Calculated properties

compound  symmetry  case  functional  remark  total magnetic moment per atom [μB per atom]
NiCo6Ag intermetallic  No. 123  -  HSE  -  1.6
Pd9NiAg2  P4/mmm  -2% biaxial strain in the (001) plane  GGA-PBEsol  doubtful: the k-mesh, or the interpolation on it, may be too coarse  0.1
RuCo3NiAg3  P1  P1 order with 40% unlike pairs  HSE  -  1.1
NpCo2Ge2  I4/mmm  -  TASK  -  0.9
Ca2Co2N3  C2/m  -  LDA  -  0.0
Na6CrFeSi2C2O14  No. 6  +2.25% shear strain between [010] and [100]  LDA+U  not the ground state  0.3
CaTiSeO6  P-31m  -  vdW-DF  doubtful: a missing or small moment may come from starting with too little spin, or none  0.0
Ta2Mn4GeSi  No. 123  -  HSE  doubtful: it relaxed to a cell whose proportions differ from the given one's by over 8%  1.4